DFT results

Pd3PtMg2 (010) (space group #65), 18.2 Å thick film
functional: r²SCAN+SOC
vacuum work function: 4.43 eV

RuCeSi3 (100) (space group #107), 6.2 Å thick film
functional: PBEsol
vacuum work function: 4.14 eV

FeLuNO (110) (space group #123), 9.2 Å thick film
functional: PBEsol
vacuum work function: 3.08 eV

Ir3Y2LaMg3 (010) (space group #38), 18.8 Å thick film
functional: PBEsol
vacuum work function: 3.08 eV

AlTaSi (0001) (space group #153), 9.0 Å thick film
functional: MS-B86bl
vacuum work function: 3.90 eV

BiInAg (001) (space group #71), 5.9 Å thick film
functional: LDA
vacuum work function: 4.48 eV

Mo8Ti (010) (space group #12), 6.6 Å thick film
functional: N12
vacuum work function: 4.37 eV

Sn2Si3C2Ge3 (100) (space group #119), 7.5 Å thick film
functional: PBEsol
remark: doubtful: the cells may differ in a second way, such as a distortion that only some of them made, so their differences needn't come from the stated change
vacuum work function: 4.76 eV

Pt3Co4 (001) (space group #139), 12.5 Å thick film
functional: r2SCAN
vacuum work function: 5.50 eV

GaZn2CuY4 (11-20) (space group #166), 4.9 Å thick film
functional: HSE06
vacuum work function: 3.34 eV

Sc3Au2CuZn3 (space group P-62m), (10-10) surface, 12.2 Å film
functional: HSE06
vacuum work function: 3.58 eV

Al2GaCa (001) (space group #62), 5.6 Å thick film
functional: r²SCAN+rVV10
remark: doubtful
vacuum work function: 3.84 eV

In6Pd2Rh (11-20) (space group #164), 4.5 Å thick film
functional: HSE06
vacuum work function: 4.17 eV

ScCoGe (space group P-62m), (10-10) surface, 16.5 Å film
functional: PBEsol
vacuum work function: 3.66 eV

MnNbAs (10-10) (space group #189), 16.7 Å thick film
functional: PBEsol
remark: not the ground state; doubtful
vacuum work function: 4.01 eV

CuPdSr2As4, (110)-cut slab, approximately 8 Å thick, indexed in the ordered unit cell, with Pt on the outermost Pd sites
functional: optB88-vdW
vacuum work function: 3.98 eV

AuPd2Y2 (100) (space group #127), 7.4 Å thick film
functional: r2SCAN
vacuum work function: 3.24 eV

Mo3Ta2 (001) (space group #123), 8.0 Å thick film
functional: HSE12s
vacuum work function: 3.72 eV

Cu3Au2 (101) (space group #139), 9.0 Å thick film
functional: r2SCAN
vacuum work function: 4.63 eV

CuCoTi2 (110) (space group #225), 6.3 Å thick film
functional: r2SCAN
vacuum work function: 4.06 eV

Cu8Sb, (110)-cut slab, thickness ~11 Å, Au replacing the outermost Cu atoms
functional: r2SCAN
vacuum work function: 5.37 eV

GaIn5Mg4, (001)-cut slab, approximately 14 Å thick, indexed in the ordered unit cell, with Al on the outermost In sites
functional: PBEsol
vacuum work function: 3.87 eV

In2Pt4YCa (11-20) (space group #187), 11.3 Å thick film
functional: PBEsol
vacuum work function: 4.01 eV

aluminum antimonide (010) (space group #8), 4.8 Å thick film
functional: HSE06
vacuum work function: 3.83 eV
experimental value: AlSb (zincblende, F-43m): work function = 4.86 eV

AlPt5Mg4 (101) (space group #123), 8.6 Å thick film
functional: r²SCAN+SOC
vacuum work function: 4.07 eV

MgZr2Au3, (101) film, about 12 Å thick ({301} on the underlying tetragonal axes), with Ag for the outermost Au
functional: optPBE-vdW
vacuum work function: 4.01 eV

TiCoGe (space group Pnma), (100) surface, 9.2 Å film
functional: HSE06
vacuum work function: 2.87 eV

Zr5CaN6, (010)-cut slab, approximately 15 Å thick, {110} in cubic notation, with arsenic replacing the outermost nitrogen
functional: r2SCAN
vacuum work function: 4.53 eV

ZnCuRhHf (110) (space group #216), 4.4 Å thick film
functional: SOGGA
vacuum work function: 3.98 eV

Ag2ClF2 (001) (space group #70), 7.1 Å thick film
functional: PBEsol
vacuum work function: 6.43 eV

IrLaSbO6 (11-20) (space group #149), 10.6 Å thick film
functional: PBEsol
vacuum work function: 5.39 eV

SrAgCu2Sb2 (space group P-3m1), (10-10) surface, 15.2 Å film
functional: r²SCAN+SOC
vacuum work function: 4.44 eV